{"compound": "α-germanium", "system": "substitutional B dopant adjacent to a substitutional Si dopant", "method": "DFT-HSE06", "binding energy (positive if they attract) (B_Ge(-1) + Si_Ge(0) → B_Ge–Si_Ge(-1)) [eV]": 0.02}
{"compound": "SrMg4Ag2", "space_group": "P42/mnm", "system": "(110) surface, ending in 2 Mg over Mg2Ag", "method": "DFT-r2SCAN", "work function [eV]": 3.35}
{"compound": "orthorhombic YBO2Se", "space_group": "Cmc21, orthorhombic", "system": "vacant Y site", "method": "r2SCAN with HSE06 band edges", "transition level above valence band (-2/-3) [eV]": 1.88, "transition level below conduction band (-2/-3) [eV]": 1.40}
{"compound": "MgZnTeSe", "space_group": "R3m", "system": "(10-14) surface, ending in Zn over TeSe and, on the other side, ending in Mg over TeSe", "method": "r2SCAN+rVV10", "mean surface energy [J/m²]": 0.65, "filled surface states above valence top [eV]": 0.48, "mean tensile surface stress averaged over directions [N/m]": 0.5}
{"compound": "monoclinic AgMgGaSe3", "space_group": "Cm, monoclinic", "system": "vacant Ag site, at the chemical potential limit most favorable to the defect", "method": "r2SCAN+rVV10 with HSE06 band edges", "remark": "further charges may be stable", "formation energy with Fermi level in mid gap [eV]": 0.19}
{"compound": "zinc-blende ZnS", "space_group": "F-43m, cubic", "system": "H interstitial defect", "method": "r2SCAN with HSE06 band edges", "emission width at 300 K (hole capture at charge -1) [eV]": 0.48}
{"compound": "molybdenite (moly disulfide)", "space_group": "P63/mmc, hexagonal", "system": "C at the S position adjacent to C at the S position", "method": "DFT-HSE06", "remark": "shallow levels aren't counted", "highest stable charge [e]": 0, "lowest stable charge [e]": -2}
{"compound": "trigonal Sc4In2O9", "space_group": "P-3c1, trigonal", "system": "Sc interstitial", "method": "DFT-HSE06", "remark": "further charges may be stable", "transition level above valence band (+3/+2) [eV]": 3.92, "transition level below conduction band (+3/+2) [eV]": 1.51, "transition level above valence band (+2/+1) [eV]": 4.88, "transition level below conduction band (+2/+1) [eV]": 0.55}
{"compound": "cubic KH (potassium hydride)", "space_group": "Fm-3m, cubic", "system": "Ca at the K position", "method": "DFT-HSE06", "transition level above valence band (+1/0) [eV]": 4.36, "transition level below conduction band (+1/0) [eV]": 0.14}
{"compound": "B-ditantalum pentoxide", "system": "Hf at the Ta position", "method": "r2SCAN with HSE06 band edges", "unpaired electrons (charge +1)": 0.00, "unpaired electrons (charge 0)": 1, "unpaired electrons (charge -1)": 0.00}
{"compound": "Ba2VS4", "space_group": "P21/m", "system": "(001) surface, ending in Ba over S", "method": "r2SCAN+rVV10", "computed gap at face [eV]": 0.00}
{"compound": "chalcopyrite CuInSe2", "space_group": "I-42d", "system": "Cu and In on each other's sites, charge: 0", "method": "DFT-r2SCAN", "energy to exchange two nearby atoms [eV]": 0.78}
{"compound": "zinc-blende boron monoarsenide", "system": "interstitial O (O_i) diffusion, q=0", "method": "DFT-r2SCAN", "migration barrier (in all three dimensions) [eV]": 2.47}
{"compound": "inverse perovskite Ca3PbO(100) slab", "system": "top layer half a layer of Ca2O, then CaPb, from the bulk band edges", "method": "DFT-HSE06", "remark": "The ionisation energy lies outside the usual range, so it may be wrong", "ionization energy [eV]": 1.69}
{"compound": "wurtzite GaN", "space_group": "P63mc", "system": "As on N's site next to Mg on Ga's site", "method": "DFT-HSE06", "remark": "As_N–Mg_Ga(+3) has rearranged away from the named sites; As_N–Mg_Ga can rearrange into a lower defect; shallow levels aren't counted", "highest stable charge [e]": 3}
{"compound": "B-diniobium pentoxide(100) slab", "space_group": "C2/c, monoclinic", "system": "top layer O, then Nb", "method": "DFT-r2SCAN", "filled surface states above valence top [eV]": 1.38, "tensile surface stress averaged over directions [N/m]": 1.1}
{"compound": "tetragonal Ga2TeSe4(100) slab", "space_group": "I4/m, tetragonal", "system": "top layer 2 Se, then Ga2Te", "method": "r2SCAN+rVV10", "filled surface states above valence top [eV]": 0.11, "empty surface states below conduction bottom [eV]": 0.15, "tensile surface stress averaged over directions [N/m]": 0.2}
{"compound": "monoclinic Tm4O4(BO3)Cl", "space_group": "P21/c, monoclinic", "system": "vacant O site, site 4e, (x, y, z) = (0.08, 0.62, 0.59), μ limit with the lowest defect E_form", "method": "r2SCAN with HSE06 band edges", "remark": "further charges may be stable", "formation energy with Fermi level at valence band top (charge +2) [eV]": -5.94, "formation energy with Fermi level at valence band top (charge +1) [eV]": -1.96, "formation energy with Fermi level at valence band top (charge 0) [eV]": 2.59, "formation energy with Fermi level at valence band top (charge -1) [eV]": 8.35}
{"compound": "Cu2MnIn", "space_group": "Fm-3m", "system": "(100) surface, ending in half a plane of Cu over MnIn", "method": "DFT-r2SCAN", "surface energy [J/m2]": 1.46}
{"compound": "NaCuTiS3", "space_group": "Pnma", "system": "Ti vacancy, in the growth that favours it most", "method": "r2SCAN with HSE06 band edges", "remark": "further charges may be stable", "formation energy with Fermi level at valence band top (charge 0) [eV]": 1.75, "formation energy with Fermi level at valence band top (charge -1) [eV]": 2.18, "formation energy with Fermi level at valence band top (charge -2) [eV]": 2.40}
{"compound": "monoclinic Ni3Te2Se4(201) slab", "space_group": "C2/m, monoclinic", "system": "top layer half a layer of Se, then Se", "method": "DFT-r2SCAN", "work function [eV]": 5.15}
{"compound": "rhombohedral Sb2TeSe2", "space_group": "R3m, rhombohedral", "system": "neutral vacant Te site, Te-rich regime", "method": "r2SCAN+rVV10", "formation energy [eV]": 1.51}
{"compound": "rhombohedral AcNpN3", "space_group": "R-3c, rhombohedral", "system": "neutral vacant N site, N-rich regime", "method": "DFT-r2SCAN", "formation energy [eV]": 2.09}
{"compound": "ZnSnSbAs", "space_group": "Cc", "system": "Li on Zn's site, in the growth that favours it most", "method": "r2SCAN+rVV10 with HSE06 band edges", "formation energy with Fermi level in mid gap [eV]": 0.65}